First-principles data

mBJ run on ordered CdS0.125Se0.875 (space group P3m1) finished: computed band gap = 2.0 eV
DFT-HSE06 run on CuGeP2 (space group I-42d), (001)-plane biaxial strain: +2%, cell clamped out of plane finished: computed band gap = 0.0 eV
DFT-HSE06 run on L10 AlMn, uniaxial strain ε = -0.5% along [100] finished: computed band gap = 0.0 eV
r²SCAN-L run on Ta3ZnB8 (space group P6/mmm), at the lattice parameters of MgTa3B8 finished: computed band gap = 0.0 eV
optB88-vdW run on Zr4CN3 (space group Pmmm) finished: computed band gap = 0.0 eV
DFT-HSE06 run on ordered In0.8Al0.2Sb (space group R3m) finished: computed band gap = 0.6 eV
DFT-HSE06 run on FeSi2 (space group P42/mnm) finished: computed band gap = 1.1 eV [expt.: FeSi2 (β, orthorhombic, Cmce): band gap 0.87 eV (298 K, direct)]
DFT-HSE06 run on BSe (space group P-3m1) finished: computed band gap = 2.8 eV